Computed values

With HSE06, we obtain for PbSiP2 [R3m, rhombohedral] (+0.8% biaxial strain in the (0001) plane) a calculated electronic band gap of 0.8 eV. With PBEsol, we obtain for RbCuTiN2 [P-4m2] (-1.5% uniaxial strain along [100]) a calculated electronic band gap of 0.8 eV. With GW (G₀W₀@PBEsol), we obtain for cubic ZrO2 a calculated electronic band gap of 4.9 eV. As measured, it has a band gap of 5.8 eV (cubic fluorite, indirect). With HSE06@PBE, we obtain for a 2D sheet of GeS2 (+1.5% uniaxial strain in its plane, at right angles to a shortest lattice vector) a calculated electronic band gap of 2.4 eV. With HSE06@PBE, we obtain for AlGa2P3 [P3m1, trigonal] a calculated electronic band gap of 2.3 eV. With HSE06@PBE, we obtain for B4N3P [P-6m2, hexagonal] a calculated electronic band gap of 0.4 eV. Calculations on CdAs [Pbca, orthorhombic] with r2SCAN yield a calculated electronic band gap of 0.5 eV. Calculations on TiGeO4 [Cmmm] (on the lattice of SnGeO4) with PBE yield a calculated electronic band gap of 0.8 eV.